Calculations on CaAlGeF (P4/nmm) (at 600 K) with r2SCAN yield a phonon thermal conductivity of 2.6 W/m-K, a kL (no isotope scattering) of 2.6 W/m-K, a κL at 100 nm grain size of 2.3 W/m-K, a lattice component of thermal diffusivity of 1.2 mm²/s, a heat capacity at constant volume (Cv) of 2.25 MJ/(m³ K) and a heat-capacity-weighted anharmonic linewidth (% of frequency) of 4.4.
Calculations on Ba2OI2 (Ibam) (at 600 K) with r2SCAN+rVV10 yield a phonon thermal conductivity of 0.55 W/m-K, a kL (no isotope scattering) of 0.55 W/m-K, a κL at 100 nm grain size of 0.51 W/m-K, a lattice component of thermal diffusivity of 0.48 mm²/s, a heat capacity at constant volume (Cv) of 1.15 MJ/(m³ K) and a heat-capacity-weighted anharmonic linewidth (% of frequency) of 8.0.
With r2SCAN, we obtain for HgNa2O2 (I4/mmm) (temp. 300 K) a κL,a of 5.2 W/m-K, a lattice thermal conductivity κl in the b direction of 5.2 W/m-K and a lattice thermal conductivity along the c axis of 8.2 W/m-K.
Calculations on SrBa2Te3 (P-3m1) (temp. 600 K) with r2SCAN+rVV10 yield a phonon thermal conductivity of 2.9 W/m-K, a kL (no isotope scattering) of 2.9 W/m-K, a κL at 100 nm grain size of 2.4 W/m-K, a lattice component of thermal diffusivity of 2.9 mm²/s, a heat capacity at constant volume (Cv) of 1.00 MJ/(m³ K) and a heat-capacity-weighted anharmonic linewidth (% of frequency) of 2.4.
With r2SCAN, we obtain for SrB2S4 (Cccm) (temp. 600 K) a phonon thermal conductivity of 4.4 W/m-K, a kL (no isotope scattering) of 4.5 W/m-K, a κL at 100 nm grain size of 3.6 W/m-K, a lattice component of thermal diffusivity of 2.2 mm²/s, a heat capacity at constant volume (Cv) of 1.96 MJ/(m³ K) and a heat-capacity-weighted anharmonic linewidth (% of frequency) of 2.8.
With r2SCAN, we obtain for Cd2SiO4 (Fddd) (temp. 300 K) a phonon thermal conductivity of 3.8 W/m-K, a kL (no isotope scattering) of 3.8 W/m-K, a κL at 100 nm grain size of 2.6 W/m-K, a lattice component of thermal diffusivity of 1.5 mm²/s, a heat capacity at constant volume (Cv) of 2.46 MJ/(m³ K) and a heat-capacity-weighted anharmonic linewidth (% of frequency) of 3.5.
Calculations on ZnCaSrSbAs (Cmc21) (temp. 300 K) with r2SCAN+rVV10 yield a phonon thermal conductivity of 2.4 W/m-K, a kL (no isotope scattering) of 2.4 W/m-K, a κL at 100 nm grain size of 1.8 W/m-K, a lattice component of thermal diffusivity of 1.7 mm²/s, a heat capacity at constant volume (Cv) of 1.46 MJ/(m³ K) and a heat-capacity-weighted anharmonic linewidth (% of frequency) of 1.4.
With r2SCAN, we obtain for ordered Sn0.5Ge0.5O2 (Cmmm) (temp. 300 K) a phonon thermal conductivity of 33 W/m-K, a kL (no isotope scattering) of 35 W/m-K, a κL at 100 nm grain size of 19 W/m-K, a lattice component of thermal diffusivity of 12 mm²/s, a heat capacity at constant volume (Cv) of 2.78 MJ/(m³ K) and a heat-capacity-weighted anharmonic linewidth (% of frequency) of 1.1.